LaIrAl$_6$ in #123 was studied in r2SCAN, where its lattice constant a equals 4.294 Å and its lattice constant c equals 8.422 Å.
A neutral W-on-Te antisite (site 1 of 4) in WMo3S4Te4 in Cm (24-atom cell) was studied in r2SCAN0 (remark: doubtful), where its theoretical widest gap near the Fermi level equals 0.964 eV and its theoretical gap between filled and empty levels equals 0.964 eV.
Within PET-MAD-S 1.6 (machine-learned potential), germanium-site bismuth (BiGe) in La$_4$GeAs$_2$ in #122 (1 in 4) is found to have a substitution energy of -0.05 eV.
Within PBEsol, a BaAuIn$_3$(100) slab in #107 (4.7 Å film) is found to have a work function of 3.65 eV.
Ba$_2$MgPtO$_6$ in #225 was studied in PBEsol, where its density of states within about 0.4 eV of the Fermi level equals 0.630 states/eV per atom.
Within r2SCAN, Sc2PAs in P4/mmm is found to have a density of states within about 0.4 eV of the Fermi level of 0.107 states/eV per atom.
Within PBEsol, Y4BiTe2S in Imma is found to have a density of states within about 0.4 eV of the Fermi level of 0.462 states/eV per atom.
Within r2SCAN+D3(BJ), a neutral missing sulfur atom (VS) (site 2 of 7) in Mg$_4$Zn$_4$S$_7$Se in #6 (32-atom cell) is found to have a theoretical widest gap near the Fermi level of 1.561 eV and a theoretical gap between filled and empty levels of 1.561 eV.
Within HSE06, Sc2AsO in R-3m is found to have an elastic constant C33 of 217.6 GPa, an elastic constant C44 of 91.51 GPa and a Poisson's ratio (Hill average) of 0.272.
Within HSE06, Fe substituting for Ir in V6IrNi in Pm-3 (1 in 4) is found to have a substitution energy of 2.90 eV.
Within PBEsol, Pb3S2Se in Immm is found to have a theoretical smallest direct gap of 0.164 eV.
ZrPdGe in #11 was studied in r2SCAN, where its energy of formation equals -0.95 eV/atom.
a LaYAg$_2$(110) slab in #123 (10.3 Å film) was studied in r2SCAN, where its density of states within about 0.2 eV of the Fermi level equals 0.961 states/eV per atom.
a Ti$_4$TaRu(010) slab in #12 (6.7 Å film) was studied in r2SCAN, where its work function equals 4.51 eV.
Within HSE06, Y$_9$Sn$_3$PTe$_5$ in #5 (far pair) (remark: doubtful: it includes the strain energy of another functional's geometry) is found to have an interaction energy of the pair (negative for attraction) of 0.045 eV.
Within r2SCAN, silicon-site bismuth (BiSi) in Zn$_2$SnSiN$_4$ in #31 (1 in 4) is found to have a lattice constant a of 6.497 Å, a lattice constant b of 5.699 Å, a lattice constant c of 5.339 Å, a mean distance from the doped site to its 4 nearest neighbours of 2.185 Å and a change in volume per atom of 5.349 %.